Simulation summary

DFT-HSE06 run on monoclinic hafnium oxide, Sn_{Hf}, charge +1, spin 1/2, about C1 symmetry, nucleus: Hf with 7 O at 2.04 to 2.24 Å, 2.24 Å from the atom with the most spin finished: local spin population from Voronoi analysis = -0.013 electrons, Np↑ − Np↓ in the atom's PAW sphere = -0.001 electrons, integrated d spin density inside the atomic PAW sphere = -0.012 electrons
r2SCAN on HSE06 geometries run on Si (silicon), (F_{i}–Au_{Si}) defect complex, charge +1, spin 1/2, about Cs symmetry, nucleus: Si with 4 Si at 2.34 to 2.35 Å, 3.72 Å from the atom with the most spin finished: local spin population from Voronoi analysis = 0.053 electrons
r2SCAN on HSE06 geometries run on cubic diamond (carbon), (V_{C}–As_{C}) defect complex, charge 0, spin 1/2, about C2h symmetry, nucleus: C with 4 C at 1.52 to 1.56 Å, 1.52 Å from the atom with the most spin, mean of 4 alike finished: local spin population from Voronoi analysis = 0.008 electrons
DD-PBE0 on HSE06 geometries run on beta-silicon nitride, Ge_{N}, charge -2, spin 1/2, on the N site with 3 Si at a mean 1.74 Å, about Cs symmetry, nucleus: Si with 3 N at 1.77 to 1.83 Å and 1 Ge at 2.19 Å, with the most spin (remark: this charge is never the stable one) finished: local spin population from Voronoi analysis = 0.318 electrons